DFT results

With DFT (r2SCAN), we obtain for the (010) surface of LaRuSi2 [P21/m] (6.1 Å film) a density of states N(E) averaged over approximately EF ± 0.2 eV of 0.502 states/eV per atom.

Calculations on BiAs₃ [R-3m] with v2-sregTM yield a density of states N(E) averaged over approximately EF ± 0.2 eV of 0.128 states/eV per atom.

Calculations on a two-dimensional (2D) nanosheet of SnGeTe₃ [P-31m] (3 layers) with r2SCAN+rVV10 yield a density of states N(E) averaged over approximately EF ± 0.2 eV of 0.342 states/eV per atom.

Calculations on the (11-20) surface of LaAg2Zn [R-3m] (11.4 Å film) with optB88-vdW yield a density of states N(E) averaged over approximately EF ± 0.2 eV of 0.802 states/eV per atom.

Calculations on ZnCrZr₂ [P4/mmm] with BEEF-vdW yield a density of states N(E) averaged over approximately EF ± 0.2 eV of 1.110 states/eV per atom and a ⟨vF⟩ of 2.836 10⁵ m/s.

With DFT-PBEsol, we obtain for Ti4Pd4Zn [I4/mmm] a density of states N(E) averaged over approximately EF ± 0.2 eV of 0.881 states/eV per atom, a Hill shear modulus of 49.16 GPa, a Hill Young's modulus EH of 134.2 GPa, an elastic constant C11 of 262.8 GPa, an elastic constant C12 of 101.8 GPa and an elastic constant C13 of 140.4 GPa.

Calculations on Zn₅Au(10-10) [P-62m] (16.5 Å film) with hybrid DFT (HSE06) yield a density of states N(E) averaged over approximately EF ± 0.2 eV of 0.170 states/eV per atom.

Calculations on VAu₂BaSe₄(001) [I222] (8.3 Å film) with BEEF-vdW yield a density of states N(E) averaged over approximately EF ± 0.2 eV of 0.357 states/eV per atom, a degree of spin polarisation around EF of 100 % and a largest local magnetic moment (spin contribution) of 1.122 μ_B.

Calculations on MnSn₂Te₄(100) [C2/m] (13.5 Å film) with DFT (r2SCAN) yield a density of states N(E) averaged over approximately EF ± 0.2 eV of 0.373 states/eV per atom, a degree of spin polarisation around EF of 25.14 % and a largest local magnetic moment (spin contribution) of 3.983 μ_B.

With mBEEF, we obtain for TaGeSb(100) [P4/nmm] (11.1 Å film) a density of states N(E) averaged over approximately EF ± 0.2 eV of 0.548 states/eV per atom.

Calculations on PtLa₃Te₂(100) [I4/mmm] (8.9 Å film) with hybrid DFT (HSE06) yield a density of states N(E) averaged over approximately EF ± 0.2 eV of 0.588 states/eV per atom.

Calculations on a (100) thin film of RhAs (about 11 Å thick) with DFT (r2SCAN) yield a density of states N(E) averaged over approximately EF ± 0.2 eV of 0.618 states/eV per atom.

Calculations on Nb₂Ti(001) [Cmcm] (11.9 Å film) with vdW-DF3-opt1 yield a density of states N(E) averaged over approximately EF ± 0.2 eV of 1.421 states/eV per atom.

Calculations on the (100) surface of MgLa2Co2 [P4/mbm] (10.9 Å film) with hybrid DFT (HSE06) yield a density of states N(E) averaged over approximately EF ± 0.2 eV of 0.528 states/eV per atom.

With DFT-PBEsol, we obtain for RuCaAsF [P4/nmm] a density of states N(E) averaged over approximately EF ± 0.2 eV of 0.241 states/eV per atom.

Calculations on Al₃RhSc₃Si₂ [P-62m] with DFT-PBEsol yield a density of states N(E) averaged over approximately EF ± 0.2 eV of 0.348 states/eV per atom, a Hill shear modulus of 85.90 GPa, a Hill Young's modulus EH of 207.5 GPa, an elastic constant C11 of 216.2 GPa, an elastic constant C12 of 59.73 GPa and an elastic constant C13 of 75.43 GPa.